thorium carbide ThC (#194), (10-10) facet; DFT (r2SCAN); work function φ: 2.63 eV
Mn3Ta8S16 (Pmna); r²SCAN+rVV10; crystal density: 7.31 g/cm^3; energy above the lowest-energy combination of other phases: 0 meV atom⁻¹; E$_{coh}$: 5.97 eV per atom; total density of states (TDOS) at E$_{F}$: 0.21 per eV per atom
beryllium nickel aluminum oxide BeNiAl$_{4}$O$_{8}$ (#166), (01-12) facet; r²SCAN+U; specific surface energy: 2.14 J/m2
lanthanum aluminum oxide La$_{15}$Al$_{16}$O$_{48}$ (#155), neutral V$_\text{O}$; DFT (r2SCAN); net moment change per monovacancy (ΔM$_{vac}$): 0.00 μ_B
barium neodymium iron oxide Ba$_{2}$Nd$_{2}$Fe$_{4}$O$_{11}$ (#65); r²SCAN+U (remark: 4f moments left out); largest site-resolved magnetic moment: 3.83 μ_B; magnetisation μ$_{0M}$: 0.00 T; ferromagnetic stabilization energy relative to the lowest competing magnetic order: -294 meV per magnetic atom
intermetallic LiTb$_{4}$Ni (#124), (110) facet; DFT (r2SCAN); work function φ: 3.03 eV
HfNb$_{15}$V$_{15}$WO$_{80}$ (#6); DFT (r2SCAN); atomic volume: 16.6 Å^3/atom
ruthenium tantalum tungsten oxide Ru$_{2}$TaWO$_{8}$ (#44), neutral V$_\text{O}$, oxygen-rich environment; DFT (r2SCAN); formation energy: 4.16 eV
thorium molybdenum oxide ThMo$_{2}$O$_{8}$ (#87); DFT (r2SCAN); E$_{f}$: -2.70 eV per atom [measured: ThMo2O8 (phase not stated): formation enthalpy -2.5837 eV/atom (298.15 K, solution calorimetry)]
Ca2HoTaO6 (P21/c); hybrid DFT (HSE06) (remark: 4f moments left out); net magnetization: 0.00 μB per atom
titanium indium boride TiInB (#63); DFT (r2SCAN); E$_{f}$: -0.53 eV per atom
K$_{2}$Ba$_{6}$Ge$_{4}$Te$_{5}$ (#5), (110) facet; r²SCAN+rVV10 (remark: perhaps lowered by a distortion); specific surface energy: 0.48 J/m2
zirconium tantalum carbide ZrTaC$_{2}$ (#227); DFT (r2SCAN); atomic volume: 12.0 Å^3/atom
PtSn3O8 (Pmn21); r²SCAN+rVV10; modulus of rigidity: 98 GPa; tensile modulus: 256 GPa
orthorhombic BaF$_{2}$ (#62), (001) facet; DFT (r2SCAN); specific surface energy: 0.52 J/m2 [measured: BaF2 (phase not stated): surface energy 0.28 J/m² (78 K)]
nickel iridium antimonide NiIrSb$_{2}$ (#164); DFT (r2SCAN); K$_{0}$: 143 GPa
Cs2MgCd2Te4 (Ibam), Na on Cd's site; the study of a defect (r²SCAN+rVV10, against HSE06's band edges); E$_{form}$ (mid-gap Fermi level, growth conditions favoring the defect): -0.11 eV
Ag$_{8}$Mg$_{3}$PdSi$_{4}$Se$_{16}$ (#115), NSP calculation; HSEsol; atomic volume: 24.2 Å^3/atom
MoPt2-type WPt$_{2}$, neutral V$_\text{Pt}$; r²SCAN with the RPA's correction; Pt vacancy formation energy with RPA correction: 2.77 eV
hafnium zinc silicide HfZnSi (#62), (210) facet; DFT (r2SCAN); specific surface energy: 1.42 J/m2
lutetium copper oxide LuCuO$_{3}$ (#62); r²SCAN+U; crystal elongation from the Wulff construction: 1.07; flatness of the crystal's equilibrium form: 1.17; fractional area of the dominant set of symmetry-equivalent faces on the Wulff polyhedron: 28 %; surface energy weighted by Wulff facet area fractions: 1.44 J/m2; E$_{form}$ (5 nm NP): -2.131 eV per atom; sphericity of the Wulff shape: 0.95
lead tin telluride PbSn$_{7}$Te$_{8}$ (#47); r²SCAN+rVV10; E$_{f}$: -0.31 eV per atom
KNb2N3 (R-3m); DFT (r2SCAN); crystal density: 5.92 g/cm^3; energy above the lowest-energy combination of other phases: 177 meV atom⁻¹; E$_{coh}$: 5.62 eV per atom; total density of states (TDOS) at E$_{F}$: 0.34 per eV per atom
monoclinic GaAlO$_{3}$, ion: H, by: interstitial, directions: 1; a search for hops corrected in HSE06 (with a learned potential, which alone relaxed some or all structures); E$_{m}$ (H_i, lowest-barrier path, HSE06): 0.44 eV